DFT results

Q: What does HSEsol give for trigonal NaInS<sub>2</sub> (P3m1, No. 156) (remark: doubtful)?
A: The hole mass (harmonic mean over directions) is 0.666 m_e.

Q: What does r2SCAN meta-GGA give for SrBe2P2 (P-3m1)?
A: The hole mass (harmonic mean over directions) is 0.287 m_e.

Task: estimate the WC result for monoclinic YLiS<sub>2</sub> (P2/m, No. 10).
Answer: hole mass (harmonic mean over directions) 0.587 m_e

Q: What does HISS+SOC give for FrK3Cl4 (Cmmm) (remark: doubtful)?
A: The hole mass (harmonic mean over directions) is 1.865 m_e.

Task: estimate the DFT (PBEsol) result for NaLa2TaS6 (R3).
Answer: hole mass (harmonic mean over directions) 0.651 m_e, shear modulus (Hill average) 14.27 GPa, Young's modulus (Hill average) 37.85 GPa, elastic constant C11 77.75 GPa, elastic constant C12 50.77 GPa and elastic constant C13 22.94 GPa

Q: What does GLLB-SC give for cubic ordered Mg<sub>0.75</sub>Hg<sub>0.25</sub>S (P-43m, No. 215)?
A: The hole mass (harmonic mean over directions) is 0.642 m_e.

Task: estimate the DFT (PBEsol) result for LaScF6 (Fm-3m) (remark: doubtful).
Answer: hole mass (harmonic mean over directions) 6.391 m_e

Task: estimate the DFT (PBEsol) result for tetragonal Ba<sub>2</sub>Ag<sub>2</sub>SeTeBr<sub>2</sub> (P4mm, No. 99).
Answer: hole mass (harmonic mean over directions) 0.644 m_e

Task: estimate the DFT (PBEsol) result for AsClI2Zn3 (Pm).
Answer: hole mass (harmonic mean over directions) 0.277 m_e, shear modulus (Hill average) 12.63 GPa, Young's modulus (Hill average) 33.19 GPa, Poisson's ratio (Hill average) 0.314, longitudinal speed of sound in a polycrystal 3.137 km/s and transverse speed of sound in a polycrystal 1.634 km/s

Q: What does r2SCAN meta-GGA give for NaSr2SbO (P4/mmm)?
A: The hole mass (harmonic mean over directions) is 0.178 m_e.

Task: estimate the r2SCAN meta-GGA result for triclinic ordered Hg<sub>0.2</sub>Zn<sub>0.8</sub>Te<sub>0.6</sub>S<sub>0.4</sub> (P1, No. 1).
Answer: hole mass (harmonic mean over directions) 0.271 m_e, shear modulus (Hill average) 25.39 GPa, Young's modulus (Hill average) 66.18 GPa, highest zone-centre vibration of the computed cell 292.5 cm⁻¹, energy of mixing from HgZn4S5 and HgZn4Te5 in the I-4 structure 29.72 meV/atom and Poisson's ratio (Hill average) 0.303

Q: What does r2SCAN meta-GGA give for Na2HfCl2Br4 (C2/m) (remark: doubtful)?
A: The hole mass (harmonic mean over directions) is 2.786 m_e.